We ran rev-vdW-DF2 on the band of the rock of CH2 bonded to C and Ir (mixed with the rock of CH3 bonded to C; one mode per cell) at the reacting site before the step ZnEt* → Zn* + Et* (earlier: ZnEt2 dissociates at its bond to Et) on bare Ir(111) (1.0 nm² cell) (remark: not checked against measurements) and found that its infrared intensity (per cell, field normal to the surface) is 0.0 km/mol.

We ran PBE0-D3(BJ)/SMD//B3LYP-D4 on Cd–Te bond cleavage in Cd(OH)(H₂O)₂-TeH (a cluster model of CdTe) by HBr in aqueous solution (3 additional explicit water molecules, 1 M preassociated etchant, incoming ligand binds to the metal first) (remark: this method missed its lab check; a structure keeps a stray imaginary mode; includes the metal's uptake of water; the metal may hold too few waters) and found that its Gibbs energy of the reactant complex relative to the separated reactants (25 °C) is -69.1 kJ/mol, its Gibbs energy of the first transition state relative to the separated reactants (Cd-Br forms, 25 °C) is -59.7 kJ/mol, its Gibbs energy of the intermediate relative to the separated reactants (with the bond whole and a new group other than water on the metal, 25 °C) is -93.2 kJ/mol, its Gibbs energy of the second transition state relative to the separated reactants (Cd-O forms and Cd-Te breaks, 25 °C) is -32.1 kJ/mol and its Gibbs energy of the product complex relative to the separated reactants (25 °C) is -36.0 kJ/mol.

We ran RPBE//rev-vdW-DF2 on hydrogen transfer to the surface (CH₃CHCH₂* → CH₃CHCH* + H*) on Si-terminated CoSi₂(111) with an initial Si adatom density of 16.1 nm⁻² (slab area 1.12 × 10⁻¹⁴ cm² per cell) (remark: the barrier may be too high, as the path starts above the reactants' lowest state) and found that its activation barrier from the adsorbed reactant is 1.52 eV, its reverse activation barrier from the separately adsorbed products is 1.39 eV, its energy of the transition state relative to the gas-phase reactant is 1.03 eV and its energy of the transition state less that on the clean surface, both relative to the gas is 0.13 eV.

We ran r2SCAN+rVV10 on the reaction Zn-O + NH3 → Zn-NH2 + H-O of one molecule with one Zn-O bond in non-crystalline ZnSnO₃ (one typical scissile bond of 2.1 Å, first coordination shell of the attacked Zn: 6 O, of the leaving O: 3 Zn, 1 Sn at 89°, 107° and 148° from the bond) (remark: not checked against measurements; a learned potential made the glass; other bonds change too; the search is unsure in glasses with a metal; the energy may include a settling of the glass) and found that its energy of the molecule beside the bond before it reacts (relative to the free gas and the empty glass) is 1.06 eV.

When the elementary step CCHC(O)O* + * → CCHCO* + O* on Pt(111) is calculated with harmonic transition-state theory on rev-vdW-DF2 (remark: this method missed its lab check on barriers), the log10 of the forward rate constant in s⁻¹ (200 °C) is -0.3, the log10 of the forward rate constant in s⁻¹ (300 °C) is 2.0, the log10 of the forward rate constant in s⁻¹ (400 °C) is 3.7 and the log10 of the backward rate constant in s⁻¹ (300 °C, per site at unit coverages) is 4.4.

When a single F atom on a freestanding 1H-WS₂ monolayer with one S vacancy in the top surface is calculated with transition-state theory on rev-vdW-DF2 on r2SCAN+rVV10 geometries (remark: not checked against measurements; bonds of the sheet break open; the atom probably desorbs more easily than it passes; rough, by a factor of ten or more; no tunnelling), the log10 of the rate of crossing the barrier through the sheet in s⁻¹ (from where it lands from above, 25 °C) is -85.6 and the log10 of the rate of crossing the barrier through the sheet in s⁻¹ (from where it lands from above, 400 °C) is -30.9.

When a Ga atom (bonded to 4 O; 3.69 Å from the defect) at interstitial H (charge +1; as a hydroxyl; nearest metals Ga at 2.3 Å, Ga at 2.3 Å, Ga at 2.5 Å, Ga at 3.3 Å and Ga at 3.3 Å) in amorphous GaZnO_x (Ga/Zn = 5/1) is calculated with r²SCAN (remark: not checked against measurements; a learned potential made the glass; without the cell's charged background, about 0.2 eV higher per unit of positive charge; with the core hole its sign may differ), the initial-state Ga 1s binding-energy shift (relative to its element's mean in the defect-free film) is 0.13 eV and the initial-state Ga 1s binding-energy shift (relative to the same atom without the defect) is 0.01 eV.

We ran transition-state theory with Eckart tunneling on ωB97M-V//ωB97X-D3(BJ) on the gas-phase abstraction Mo((CH3)3CN)2(N(CH3)2)2 + CH3 → Mo(CH3C(CH2)(CH3)N)((CH3)3CN)(N(CH3)2)2 + CH4 (remark: not checked against measurements) and found that its log10 of the rate constant in cm³ molecule⁻¹ s⁻¹ (100 °C, high-pressure limit) is -19.6, its log10 of the rate constant in cm³ molecule⁻¹ s⁻¹ (200 °C, high-pressure limit) is -18.5, its log10 of the rate constant in cm³ molecule⁻¹ s⁻¹ (300 °C, high-pressure limit) is -17.6 and its log10 of the rate constant in cm³ molecule⁻¹ s⁻¹ (400 °C, high-pressure limit) is -17.0.

When the etch step (*Si)2(*SiCl)SnCl + Cl(g) → Sn-Cl-Si, with the radical bridging the two atoms whose bond has parted (Cl• breaking the Sn-Si back bond, from the Sn side; Sn in place of the reacting Si atom) on mono-Cl-terminated Si(100)-(2×1) (one Cl bonded to each dimer atom) (periodic surface cell, 1.18 nm² in area) is calculated with RPBE//r2SCAN+rVV10 (remark: r2SCAN+rVV10 missed its lab check on barriers; a barrierless path may exist; its electronic state is in doubt; other bonds change too; semilocal DFT tends to lower or remove radicals' barriers; the saddle may be that of another motion), the activation barrier (from the adsorbed state) is 0.32 eV, the reverse barrier (from an intermediate) is 1.02 eV and the overall barrier (largest rise from any state to a later one) is 0.32 eV.

When the reaction BH3(g) → BH2* + H* (dissociative adsorption; BH2 goes to the Ge atom and H to the Sn atom) at neighbouring atoms of two dimers in one row (bare Ge and bare Sn) on clean Ge(001) 2×1 (slab model with a 2.56 nm² lateral cell) is calculated with transition-state theory on rev-vdW-DF2//r2SCAN+rVV10 (remark: r2SCAN+rVV10 missed its lab check on barriers), the log10 of the rate of crossing the barrier in s⁻¹ (from the gas at 1 Torr, per free site, 300 °C) is 4.9, the log10 of the rate of crossing the barrier in s⁻¹ (from the gas at 1 Torr, per free site, 400 °C) is 4.6, the log10 of the rate of crossing the barrier in s⁻¹ (from the gas at 1 Torr, per free site, 500 °C) is 4.3, the log10 of the rate constant of crossing the barrier in s⁻¹ (from the adsorbed state, 300 °C) is 5.9, the log10 of the rate constant of crossing the barrier in s⁻¹ (from the adsorbed state, 400 °C) is 7.0 and the log10 of the rate constant of crossing the barrier in s⁻¹ (from the adsorbed state, 500 °C) is 7.9.

When acid hydrolysis of the Ge–O bond in Ge(OH)₃-OSiH₃ (a cluster model of SiGe oxide) with aqueous H₃O⁺ (4 additional explicit water molecules, 1 M etchant, associative mechanism) is calculated with ωB97M-V/SMD//B3LYP-D4 (remark: this method missed its lab check; probably too high, as the hydronium must stay beside the bond), the Gibbs energy of the reactant complex relative to the separated reactants (25 °C) is 24.4 kJ/mol, the Gibbs energy of the first transition state relative to the separated reactants (Ge-O forms, 25 °C) is 41.4 kJ/mol, the Gibbs energy of the first intermediate relative to the separated reactants (adduct, 25 °C) is 40.8 kJ/mol, the Gibbs energy of the second transition state relative to the separated reactants (H transfer, 25 °C) is 49.7 kJ/mol, the Gibbs energy of the second intermediate relative to the separated reactants (adduct, 25 °C) is 45.7 kJ/mol and the Gibbs energy of the third intermediate relative to the separated reactants (adduct, 25 °C) is 52.9 kJ/mol.

We ran DD-RSH-CAM on Gd on In's site in bixbyite In2O3 (space group Ia-3) (on the 24d site with 6 O neighbours at a mean 2.19 Å) and found that its distance from the Gd atom to its nearest neighbour, O (charge 0) is 2.24 Å and its displacement of the Gd atom from the lattice site (charge 0) is 0.02 Å.

We ran DD-PBE0 on HSE06 geometries on a sulfur atom occupying a nitrogen lattice site in aluminium nitride (AlN) (charge 0, spin 1/2, about Cs symmetry, nucleus: N with 4 Al at 1.86 to 1.90 Å, 1.88 Å from the atom with the most spin, mean of 2 alike) and found that its isotropic ¹⁴N hyperfine coupling a is 36.8 MHz, its axial ¹⁴N hyperfine coupling b (A∥ = a + 2b) is 2.19 MHz, its quadrupole coupling eQVzz/h of ¹⁴N is -0.46 MHz and its net spin on the atom (in its Voronoi cell) is 0.058 electrons.

When a hafnium atom occupying a zirconium lattice site in zirconium disilicide (ZrSi₂) (space group Cmcm) is calculated with r²SCAN, the Bader charge of Hf is 1.48 e, the magnetic moment of Hf is 0 μB, the relaxation volume is -1.6 Å³ and the shortest Hf-Si distance is 2.71 Å.

We ran optB86b-vdW on r2SCAN geometries on ruthenium diffusion via vacancies in Ni₂Al₃ (space group P3̄m1) (on the Al sublattice, in a pair with one Al vacancy) (remark: the same calculation in r2SCAN missed its lab check) and found that its activation energy of diffusion at a fixed vacancy concentration is 0.96 eV.

We ran PBEsol on r2SCAN geometries on Ta in solid solution in OsAl (space group Pm3̄m) (element-rich limits at μ_i = μ_i(pure element) or where a vacancy formation energy reaches zero, other compounds neglected) (remark: the same calculation in r2SCAN missed its lab check) and found that its equilibrium activation energy of diffusion by Al vacancies, from its most stable site (Os-rich) is 7.26 eV and its equilibrium activation energy of diffusion by Al vacancies, from its most stable site (Al-rich) is 7.96 eV.

We ran HSE06 on a gold atom occupying a zirconium lattice site in monoclinic zirconium(IV) oxide (space group P2₁/c) (charge -2, spin 1/2, about C1 symmetry, nucleus: O with 2 Zr at 1.98 to 2.12 Å and 1 Au at 2.06 Å, 2.06 Å from the atom with the most spin) and found that its principal ¹⁷O hyperfine value (smallest in size) is -45.7 MHz, its principal ¹⁷O hyperfine value (middle in size) is -45.9 MHz, its principal ¹⁷O hyperfine value (largest in size) is -89.7 MHz and its core-polarization part of the isotropic ¹⁷O hyperfine coupling is 11.6 MHz.

We ran LAK ΔSCF on r2SCAN geometries on amorphous GaZnO_x (Ga/Zn = 1/1) (quenched structure 4, no defects) (remark: such values missed their lab check; a learned potential made the glass) and found that its change in the mean binding-energy difference O 1s less Ga 2p (relative to crystalline β-Ga2O3) is -0.09 eV and its change in the mean binding-energy difference O 1s less Zn 2p (relative to crystalline ZnO) is -0.14 eV.

When AlH3(N(CH3)3) adsorbed on Al/Co-terminated CoAl(110) precovered with 14.3 Al per nm² (slab area 0.91 × 10⁻¹⁴ cm² per cell) is calculated with r2SCAN+rVV10//rev-vdW-DF2 (remark: the same calculation in rev-vdW-DF2 missed its lab check on clean surfaces; it may split as it lands; the slab's lower magnetic state isn't used), the change in adsorption energy from the clean surface (positive if weaker) is 2.06 eV.

When a pair made of interstitial hydrogen and a nitrogen atom occupying a phosphorus lattice site in indium monophosphide (InP) (charge 0, C3v symmetry, local vibrational mode: the 4th highest of 4) is calculated with r²SCAN (remark: may lie within the host's longitudinal optical band), the share of the mode's kinetic energy (on the defect's N) is 0.54, the share of the mode's kinetic energy (on a nearby P, the highest in share of 3 such) is 0.12, the share of the mode's kinetic energy (on a nearby P, the 2nd highest in share of 3 such) is 0.11, the share of the mode's kinetic energy (on a nearby P, the 3rd highest in share of 3 such) is 0.11, the share of the mode's kinetic energy (on the defect's H) is 0.04 and the angle of the motion from a ⟨111⟩ direction (for the defect's N) is 0 degrees.

When anatase TiO2 with 1 Ga for Ti and 1 Cl for O in 16 formula units (lowest arrangement found, stress-free, space group P1, the ideal anatase cell's axes a ≤ b) is calculated with LDA (remark: the same calculation in r2SCAN+rVV10 missed its lab check; the cell is polar, so this may be a frozen ferroelectric's response), the soft-mode share of the ionic permittivity along a is 0.35 and the soft-mode share of the ionic permittivity along c is 0.12.

When the ligand transfer O* + COF2 → O-COF* + F*, which hands F to a top Al atom (originally bonded to 3 O) on uncovered amorphous Al₂O₃ surface (periodic surface cell, 1.11 nm² in area) is calculated with rev-vdW-DF2//r2SCAN+rVV10 (remark: not checked against measurements; one patch of a glass that a learned potential made), the adsorption energy before reaction (negative if bound) is -1.20 eV and the reaction energy (from the separated reactants to the product) is -2.06 eV.

We ran r2SCAN with HSE06 band edges + a polaron self-interaction correction on a potassium atom occupying a zinc lattice site in ordered ZnSe₀.₂₅S₀.₇₅ (space group P4̄3m) (alloy with an ordered atomic arrangement) (remark: this method missed its lab check on levels) and found that its zero phonon line (electron capture at charge 0) is 2.25 eV, its relaxation energy (electron capture at charge 0) is 0.41 eV, its mean phonon energy (electron capture at charge 0) is 22 meV, its lower bound on the Huang Rhys factor (electron capture at charge 0) is 18.8, its classical barrier to nonradiative capture (electron capture at charge 0) is 2.04 eV and its emission width at 300 K (electron capture at charge 0) is 0.35 eV.

We ran r2SCAN+rVV10 on the reaction Sr-O + NH3 → Sr-NH2 + H-O of one molecule with one Sr-O bond in non-crystalline SrTiO₃ (at one 2.61 Å bond picked for a low product, with the attacked Sr bonded to 8 O, and the leaving O to 1 Ti and 3 Sr at angles of 87°, 104° and 159° to the bond, in the product) (remark: a learned potential made the glass; other bonds change too; the attacked bond doesn't fully break) and found that its Bader charge of the attacked Sr is 1.62 e, its Bader charge of the leaving O is -1.36 e, its Bader charge of the molecule's N is -1.43 e and its Bader charge of the transferred H is 0.56 e.